Bi1 Cu2 La1 O2 Se2 [P4mm] | DFT (PBEsol) | calculated minimum vertical band gap 0.306 eV
Bi1 Br1 Ca1 S2 [C2/m], +3% (010) biaxial strain | DFT (PBEsol) | E_strain 8.569 meV/atom | average of the two in-plane principal stresses (tension taken as positive) 1.606 GPa
Ni1 Ta1 [P4/nmm] | DFT (PBEsol) | elastic stiffness coefficient c13 181.0 GPa | elastic stiffness coefficient c33 343.1 GPa | elastic stiffness coefficient c44 110.6 GPa | Poisson's ratio (Hill) 0.332 | polycrystalline longitudinal elastic wave velocity vl 4.949 km s⁻¹ | polycrystalline transverse sound velocity 2.480 km s⁻¹
C1 Hf1 In1 Sc2 [P4/mmm] | vdW-DF-cx (remark: without LO-TO splitting) | highest-frequency Γ mode without LO–TO splitting 553 cm-1
Bi1 In2 S4 Sb1 [P2/m] | PET-OMAD-S (machine-learned potential) | mean atomic volume 24.3 Å3/atom
Al1 As3 In3 Sb1 [Pm] | PET-MAD-S 1.6 (machine-learned potential) | wavenumber of the lowest-lying optical phonon at the Brillouin zone centre (negative if imaginary) 36.13 cm-1
As2 Ga5 N6 Sb3 [P3m1], cell parameters taken from Ga₅Al₃N₆As₂ | DFT (PBEsol) | mean nearest-neighbour (NN) spacing 2.003 Å | Sb-site bond distance averaged over the first neighbor shell 2.183 Å
C1 Sn1 Y3 [Pm-3m] | DFT (PBEsol) (remark: doubtful: two programs disagree under PBEsol) | electron-phonon interaction constant lambda 0.221
Cs1 I3 K2 [P-3m1] | WC | mh* (harmonic average over directions) 1.108 m₀
GeSi5 [Imm2], on the lattice of SnSi5 | evGW0@PBEsol | calculated minimum vertical band gap 1.649 eV
Te4 Ti1 Zr1 [P2/m] | HSE06+D3(BJ) | mean atomic volume 26.1 Å3/atom
Co1 Ga1 Mg1 [I4mm], cell parameters taken from MgRuGa | HSE06 hybrid DFT (remark: doubtful) | wavenumber of the lowest-lying optical phonon at the Brillouin zone centre (negative if imaginary) 182.9 cm-1